CsTaOBr2Cl2 in C2 by r²SCAN -> electron band mass 1.81 m₀
Mg2SnSiAs4 in I-4 by LAK -> electron band mass 0.14 m₀
Na2BaSiTe4 in I-42m by SCAN -> electron band mass 0.38 m₀
GaAl<sub>4</sub>As<sub>2</sub>Bi<sub>3</sub> in I-4m2 by TM (remark: doubtful: the gap is so narrow that the bands may be inverted) -> electron band mass 0.03 m₀
InAl<sub>2</sub>SbAs<sub>2</sub> in Cm by r²SCAN -> electron band mass 0.10 m₀
SrNiH6 in R-3m by GGA-PBEsol -> electron band mass 0.40 m₀
Ba4SbBiO in I4mm by GGA-PBEsol -> electron band mass 0.16 m₀
K<sub>5</sub>AuI<sub>3</sub>Br in Cm by GGA-PBEsol -> electron band mass 0.92 m₀
BaSr<sub>2</sub>W<sub>2</sub>O<sub>9</sub> in R3m by SOGGA11 -> electron band mass 0.92 m₀
Ga5P4As in R3m by HISS -> electron band mass 0.31 m₀
Rb<sub>3</sub>K<sub>3</sub>OS<sub>2</sub> in Fmm2 by BEEF-vdW -> electron band mass 0.34 m₀
PbHg3ZnTe5 in R3m by SOGGA11 -> electron band mass 0.15 m₀